Formula  Symmetry  Case  Theory  Remark  Result
Ru(0001)-(2×2) with 0.25 ML of O in hcp sites  -  surface Ru atom (bonded to O and 9 Ru, and to C of the adsorbate; 1.1 Å below the adsorbate-free surface's top heavy atom; one of 2 alike) beside reacted AlHMe2 (split into CH4Al (on O and Ru) and CH3 (on Ru)), adsorption density 0.99 nm⁻²  r²SCAN+rVV10  other products may be lower  internuclear distance of the ruthenium-oxygen bond 2.04 Å; minimum Ru–Ru bond length 2.56 Å; maximum Ru–Ru bond length 2.87 Å; interatomic distance of the Ru-C bond (substrate to adsorbate) 2.26 Å
Σ5 (210)[001] symmetric tilt grain boundary in fcc Al  -  0 K tensile test normal to the GB at fixed cross section, bicrystal model with 32 sites, 4.0 Å smallest width and 15 Å GB spacing, plane waves up to 450 eV, elongation relative to the clean bicrystal, tension positive  r²SCAN  not fully relaxed  normal stress under 18% tensile strain 6.5 GPa
the gas-phase ligand exchange HfF4 + SiH2Cl2 → HfHF3 + SiHCl2F  -  -  ωB97X-D3(BJ)  -  entropy of the singlet transition state for step 1 of 2 relative to the separated reactants at 298 K and 1 bar -168.1 J/(mol K); ZPE contribution to ΔH‡ referenced to infinitely separated reactants (singlet channel, step 1 of 2) 4.8 kJ mol⁻¹
amorphous Ga2O3  -  O atom (bonded to 4 Ga; 2.63 Å from the defect) at interstitial H (charge -1; as H on metal; nearest metals Ga at 1.6 Å, Ga at 2.1 Å, Ga at 2.8 Å, Ga at 2.8 Å and Ga at 3.5 Å)  r²SCAN  such values missed their lab check; a learned potential made the glass; usually not the lowest form at this charge  C_Q (e²qQ/h) of ¹⁷O 2.58 MHz; quadrupole asymmetry parameter η 0.43
adsorbed atomic aluminum on Al/Ru-terminated RuAl(110)  -  periodic surface cell of 1.01 square nanometres  r²SCAN+rVV10//rev-vdW-DF2  not checked against measurements; the slab's lower magnetic state isn't used  adlayer formation energy per adsorbate at 11.8/nm², with bulk Al as the reference state -0.83 eV; adlayer formation energy per adsorbate at 15.8/nm², with bulk Al as the reference state -0.66 eV
Ti₂AlC  #194  bound H–vacancy pair, with the vacancy on the Al site,  PBEsol on rescaled r²SCAN geometries  not checked against measurements  log10 of the vacancy concentration per host atom required to trap 50% of the H at 100 °C -9.1; log10 of the vacancy concentration per host atom required to trap 50% of the H at 400 °C -5.1; log10 of the vacancy concentration per host atom required to trap 50% of the H at 800 °C -3.3
ionizing electron–GaH(OH) collision in the gas phase that yields the GaH cation, a neutral OH fragment and 2 free electrons  -  -  r²SCAN-D4//ωB97X-D3(BJ)  not checked against measurements  thermodynamic energy threshold E_thr at 0 K 11.44 eV
bare monoclinic ZrO2(-111)  -  Hf atom (bonded to 4 Cl, and to 2 O of the surface) of intact adsorbed HfCl4, coverage 0.75 per nm²  PBEsol ΔSCF on r²SCAN+rVV10 geometries  not checked against measurements; partly dissociated, with a bond stretched by over 18%; less sure for a transition metal in a compound  Hf 4f7/2 core-level shift with respect to Hf bound to 4 Cl atoms in gaseous HfCl₄ -2.18 eV